DFT results

Compound, Space group, Case, Method, Remark, Result, experiment
(110)-oriented Ga2SbBi surface, I-42d, 8.9 Å film, DFT-PBE, -, valence band maximum below the vacuum level 4.31 eV, -
Mg2AlNbO6, R3, "neutral missing O atom (site 2 of 2), 40-atom cell, from the pure elements", MACE-MPA-0+D3(BJ) (machine-learned potential), -, defect formation energy 5.57 eV, -
HfSiO4, F-43m, -, hybrid DFT (HSE06), -, calculated E_gap 6.29 eV, HfSiO4 (amorphous): band gap = 6.0 eV
Si3N4, -, "(0001) film, about 7 Å thick, with Sb for the outermost N", revTPSS, -, EA 3.66 eV, -
Al7P3Sb3As, P1, -, PET-OMat-S (machine-learned potential), -, B0 64 GPa, -
(001)-oriented TaW2 surface, Fmmm, 6.7 Å film, DFT-PBEsol, -, DOS within ~0.2 eV of EF 0.883 states/eV per atom, -
PbSn4Se5, I4/mmm, "As on the Se site (next to 4 Pb and 2 Sn), 20% As", DFT-PBE, -, lattice constant a 4.251 Å; unit-cell parameter c 30.34 Å; mean distance between the dopant and its 6 nearest neighbours 2.976 Å; ΔV_atom/V_atom -2.613 %, -
wurtzite GaN, P63mc, "neutral N vacancy, under +2% of biaxial strain in the (0001) plane, 36-atom cell", r2SCAN+D3(BJ), "doubtful: the moment doesn't fit the electron count, so bands are partly filled on this k-mesh", net magnetic moment of the simulation cell (spin only) 0.779 μB; largest local magnetic moment (spin contribution) 0.030 μB, -
MgZnO2, P-3m1, "neutral missing O atom (next to 6 Zn), 48-atom cell, from the pure elements", DFT-PBEsol, -, defect formation energy 4.26 eV, -
(110)-oriented Ge-IV surface, -, "4.9 Å film, hydrogen-capped", DFT-PBE, doubtful: it includes the strain energy of another functional's geometry, surface formation energy with respect to the bulk and H2 molecules 0.392 J/m², -
ZnSnCTe, R3m, "(11-20) surface, 3.8 Å film", DFT (LDA), doubtful: it includes the strain energy of another functional's geometry, surface formation energy 0.37 J/m², -
ZrGe2Si3O12, P1, -, DFT-PBEsol, doubtful, hole effective mass (harmonic mean over directions) 8.006 m_e, -
rhombohedral Sb2Te3, -, "sheet, 2 layers", PBE+D3(BJ), -, cleaving energy 0.47 J/m², -
TaNbCN, Cm, -, DFT-PBE, -, E_f -0.73 eV atom⁻¹, -
(11-20)-oriented In2AsP surface, P3m1, 4.2 Å film, DFT (r2SCAN), -, mean nearest-neighbour distance 2.515 Å; slab thickness between the outermost nuclei 2.756 Å; shortest interatomic distance 2.486 Å, -
(100)-oriented GeSiO4 surface, Pmn2_1, 8.3 Å film, DFT-PBEsol, -, mean nearest-neighbour distance 1.752 Å; slab thickness between the outermost nuclei 7.539 Å; shortest interatomic distance 1.658 Å, -